mBEEF run on Mo3Cu2 (I4/mmm) finished: mean density of states in a window of roughly ±0.2 eV centred on E_F = 0.813 states/eV per atom
DFT (LDA) run on CeCoGe3 (I4mm) finished: mean density of states in a window of roughly ±0.2 eV centred on E_F = 1.434 states/eV per atom
DFT-HSE06 run on In3BPSb3 (No. 160), using the In3BAsSb3 cell parameters finished: mean density of states in a window of roughly ±0.2 eV centred on E_F = 0.043 states/eV per atom
DFT-PBEsol run on MoSi2-type Ti2Pd (I4/mmm), -1.5% uniaxial strain along [100] finished: mean density of states in a window of roughly ±0.2 eV centred on E_F = 0.642 states/eV per atom, average v_F = 4.031 10⁵ m/s, strain energy E_s = 1.900 meV/atom, uniaxial stress σ (positive in tension) = -2.314 GPa
SG4 run on V6MoW3 (No. 38), using the Nb6MoW3 cell parameters finished: mean density of states in a window of roughly ±0.2 eV centred on E_F = 1.297 states/eV per atom
DFT-PBEsol run on PtAl4 (No. 166) finished: mean density of states in a window of roughly ±0.2 eV centred on E_F = 0.390 states/eV per atom, polarization-averaged intraband plasma energy = 7.768 eV, intraband plasma energy for polarisation parallel to the basal plane = 7.583 eV, free-carrier plasma energy in the c direction = 8.126 eV, ⟨ρλ⟩ (orientational average) = 8.657 10⁻¹⁶ Ω m², basal-plane ρλ = 9.326 10⁻¹⁶ Ω m²
DFT-r2SCAN run on Li3Tl (No. 225), (111) in-plane biaxial strain of -0.5% finished: mean density of states in a window of roughly ±0.2 eV centred on E_F = 0.362 states/eV per atom, average v_F = 9.132 10⁵ m/s, strain energy E_s = 0.158 meV/atom, average in-plane stress (tensile positive) = -0.316 GPa
DFT-r2SCAN run on NiCoO2 (No. 166) (remark: doubtful: a missing or small moment may come from starting with too little spin, or none) finished: mean density of states in a window of roughly ±0.2 eV centred on E_F = 0.202 states/eV per atom, average v_F = 4.105 10⁵ m/s